## Li$_5$NiO$_4$ in Aea2
r2SCAN+U results
atomic volume: 9.4 A^3/atom

## SrMn$_4$O$_8$ in P2$_1$/c
DFT-HSE06 results
calculated minimum vertical gap between the valence and conduction bands: 2.66 eV